Crystal  Space group  Case  Theory  Result
Ti3Te2  I4/mmm, no. 139  neutral antisite Te on the Ti sublattice (Te_Ti) (9-fold site), 45 atoms per supercell  HSE06+D3(BJ)  DOS within ~0.4 eV of E_F 0.470 states/eV per atom
Sc2FePd  P4/mmm, no. 123  -  LDA  DOS within ~0.4 eV of E_F 0.587 states/eV per atom
Sc8BiSb5  I-4, no. 82  As on the Sb site (As_Sb) (site 1 of 2), 1 of 10 replaced  TM  DOS within ~0.4 eV of E_F 0.947 states/eV per atom
Nb3AuN  R-3m, no. 166  Al on the Au site (Al_Au), 1 of 7 replaced  r²SCAN  DOS within ~0.4 eV of E_F 0.735 states/eV per atom
MnFe2Pt2Ni5  P4mm, no. 99  Ga on the Ni site (Ga_Ni) (site 5 of 5), dopant: Ga, 20%  LDA  DOS within ~0.4 eV of E_F 1.186 states/eV per atom; spin polarisation near the Fermi level -15.70 %; total spin magnetic moment of the cell 9.399 μB; largest atomic spin magnetic moment 2.536 μB
YSi3  I4/mmm, no. 139  -  OFR2  DOS within ~0.4 eV of E_F 0.358 states/eV per atom
WTlOBr4  C2/m, no. 12  neutral Br monovacancy (V_Br) (site 2 of 2), 28 atoms per supercell  BEEF-vdW  DOS within ~0.4 eV of E_F 0.596 states/eV per atom
Ir3Ni  P4/mmm  Pt substituting for Ni, 1 in 8  HSE06  DOS within ~0.4 eV of E_F 0.686 states/eV per atom
WSn3S5Se3  Cm, no. 8  -  SCAN+rVV10  DOS within ~0.4 eV of E_F 0.385 states/eV per atom
YFeIn5  P4/mmm, no. 123  -  PBEsol  DOS within ~0.4 eV of E_F 0.469 states/eV per atom; largest atomic spin magnetic moment 1.824 μB
Fe13Si3  Pm-3m, no. 221  neutral Si monovacancy (V_Si), 32 atoms per supercell  HSE06  DOS within ~0.4 eV of E_F 0.349 states/eV per atom; spin polarisation near the Fermi level -31.68 %; total spin magnetic moment of the cell 69.46 μB; largest atomic spin magnetic moment 3.047 μB
MoIr3O8  R-3, no. 148  -  r²SCAN  DOS within ~0.4 eV of E_F 0.357 states/eV per atom